r2SCAN+rVV10 predicts that the etch step H(g) → H (on the site's neighbour Si), with the surface's Ge-Si parted (the first reaction of H• near the Si-Si back bond of (*GeH)(*Si)2SiH) on Si0.5Ge0.5(100)-(2×1), with one H on each dimer atom (near the site: one Si that starts bonded to Si at 2.35, Ge at 2.38, Ge at 2.40 and Ge at 2.41 Å, 1.22 nm² cell) (remark: one random arrangement of the alloy) has a change in outward dipole moment per cell from the initial surface to the adsorbed products of -0.07 e Å.

r2SCAN+rVV10 gives the etch step (*O)3Si(NH2) + HF(g) → (*O)3SiF + NH3(g) (HF replacing NH2) on NH$_2$-terminated α-cristobalite SiO$_2$(101) at 4.9 NH$_2$ nm⁻² (1.63 nm² cell) (remark: the surface is metastable, as it has a lower form) a change in perpendicular dipole moment per cell from the starting surface to the end of the step (positive towards the vacuum, any evolved gas removed) of -0.37 e Å.

r2SCAN+rVV10 gives the reaction N2H4(g) + C2H5* → N2H3* + C2H6(g) (exchange with a surface group; the molecule's H atom bonds to the surface group's C atom, and the rest of the molecule stays on the surface) at a surface Al atom on otherwise H-covered AlN(0001) (H on three top atoms in four, a neighbouring Al bears H, 1.00 nm² cell) (remark: the surface rearranged as it relaxed) a change in the slab's outward dipole per supercell on going from the initial surface to the saddle point of 0.52 e Å and a net change over the step in the simulation cell's out-of-plane dipole (positive outwards, initial surface to final surface, any gas-phase product removed) of 0.20 e Å.

r2SCAN+rVV10 predicts that the reaction NH2* + H2O2 → OOH* + NH3 (surface group's replacement) on GaN(10-10), with one NH2 on each top Ga and one H on each top N (0.99 nm² cell) has a net change over the step in the simulation cell's out-of-plane dipole (positive outwards, initial surface to final surface, any gas-phase product removed) of -0.06 e Å.

r2SCAN+rVV10 predicts that the etch step (*Si)(*SiH)2SiH + NF2(g) → (*Si)(*SiH)2Si• + NHF2(g) (NF2• taking H) on hydrogen-terminated silicon (110) with one Si-H bond per top-layer atom (1.25 nm² cell) has a μ$_⊥$(TS) − μ$_⊥$(initial surface) per cell, positive toward the vacuum of -0.21 e Å, a TS Hirshfeld charge (reacting Si atom) of 0.04 e, a TS Hirshfeld charge (reacting H atom) of -0.03 e, a TS Hirshfeld charge (reacting N atom) of 0.10 e and a change in perpendicular dipole moment per cell from the starting surface to the end of the step (positive towards the vacuum, any evolved gas removed) of -0.01 e Å.

r2SCAN+rVV10 gives the etch step CH3Cl(g) → CH3 (on 1 O) + Cl (on 3 Y) (CH3Cl breaking its C-Cl bond) on Y$_2$O$_3$(111) (bixbyite, Ia-3, clean surface) (1.94 nm² cell) a change in outward dipole moment per cell from the initial surface to the adsorbed products of -0.05 e Å.

r2SCAN+rVV10 gives the etch step (*Ge)SiH3 + HF(g) + H2O(g) → *GeH + H2O(g) + SiH3F(g) (HF breaking the last Si-Ge back bond, with H2O as the proton's relay) on Ge(111), with one H on each top Ge atom (1.25 nm² cell) a change in perpendicular dipole moment per cell from the starting surface to the end of the step (positive towards the vacuum, any evolved gas removed) of -0.01 e Å.

r2SCAN+rVV10 predicts that the reaction O-H* + Ta(OEt)5 → O-Ta(OEt)4* + EtOH (first ligand exchange) on hydroxylated Al$_2$O$_3$(0001) of the α phase, with 15.3 bridging OH groups per nm² (1.37 nm² cell) has a net change over the step in the simulation cell's out-of-plane dipole (positive outwards, initial surface to final surface, any gas-phase product removed) of 0.41 e Å.